Task: estimate the DD-r²SCAN result for a N(i) center in HfZrO4 (HZO) (Pc, No. 7) (net magnetization 0 μB (q = +3), 1 μB (q = +2), metastable geometry for q = +3) (remark: such values missed their lab check).
Answer: vertical luminescence energy for conduction-band electron capture, initial defect charge +3 3.54 eV

Task: estimate the DFT-r2SCAN result for a Nb(Ga) center in zincblende gallium arsenide (F-43m, No. 216) (total spin moment of 1 μB in the +1 charge state and 2 μB in the 0 charge state) (remark: such energies were too low in their lab check).
Answer: vertical luminescence energy for conduction-band electron capture, initial defect charge +1 0.74 eV, vertical absorption energy for exciting an electron from the defect at charge 0 to the conduction band 0.92 eV and vertical photoionization energy for hole emission from charge state +1 0.22 eV

Task: estimate the HISS result for an Ag(Ge) center in rutile germania (P42/mnm, No. 136) (total spin moment of 1 μB in the 0 charge state and 2 μB in the -1 charge state) (remark: such values missed their lab check).
Answer: vertical luminescence energy for conduction-band electron capture, initial defect charge 0 2.20 eV, vertical absorption energy for exciting an electron from the defect at charge -1 to the conduction band 4.26 eV, vertical photoluminescence energy for hole capture at charge -1 0.78 eV and vertical photoionization energy for hole emission from charge state 0 2.84 eV

Q: What does DD-r²SCAN give for a N(O) center in C-type yttria (total spin moment of 1 μB in the 0 charge state and 0 μB in the -1 charge state) (remark: the host also self-traps holes; such values missed their lab check)?
A: The vertical photoluminescence energy for hole capture at charge -1 is 2.17 eV and the vertical photoionization energy for hole emission from charge state 0 is 4.43 eV.